HISS predicts that an O vacancy with added H and OH near the interface of amorphous SiO2 on monolayer MoS2 (1.8 Å into the amorphous SiO2 from interface 1) (remark: one site in one model; a lower structure may be missing; not checked against measurements) has a passivation reaction energy (negative if exothermic) exchanging atoms with H2 molecules and O2 molecules (Fermi level at mid-gap of monolayer MoS2) of -5.55 eV and a passivation reaction energy (negative if exothermic) from H2O (Fermi level at mid-gap of monolayer MoS2) of -2.79 eV. hybrid DFT (HSE06) predicts that an O vacancy with added H and OH near the interface of SiO2 on Si(001) (model 3) (1.8 Å into the amorphous SiO2 from interface 1) (remark: one site in one model; a lower structure may be missing; its depth differs with its charge; not checked against measurements) has a passivation reaction energy (negative if exothermic) exchanging atoms with H2 molecules and O2 molecules (Fermi level at mid-gap of Si) of -4.05 eV and a passivation reaction energy (negative if exothermic) from H2O (Fermi level at mid-gap of Si) of -1.44 eV.